DFT results

free-standing α-Al₂O₃ in the corundum structure (R3̄c, (011̄2) slab, thickness = 8 cation layers), indexed on a 4.8 × 4.8 × 13.0 Å cell, 2×2 cell, bare, doped with 1 La for Al per 97 Å² cell, dopants in the outermost cation layer by r²SCAN+rVV10 (remark: not checked against measurements) -> avg. effective CN of La 3.8, average bond length d_avg at the La site 2.262 Å, mean La Bader charge 2.12 e, bond-vector change averaged over bonds far from the dopants 0.00 Å
antipolar o-Hf₀.₅Zr₀.₅O₂ (001) film (Pbca, freestanding, 6 cation layers thick), indexed on a 10.0 × 5.2 × 5.1 Å cell, Hf and Zr in alternate planes, bare, doped with 2 La for Hf and 1 O vacancy per 53 Å² cell, dopants in the middle layers by r²SCAN+rVV10 (remark: not checked against measurements; the doped film is only metastable) -> avg. effective CN of La 7.6, average bond length d_avg at the La site 2.460 Å, mean La Bader charge 2.15 e, d_min(La–La) 4.85 Å, distance from the O vacancy to the nearest La atom 1.79 Å, bond-vector change averaged over bonds far from the dopants 0.08 Å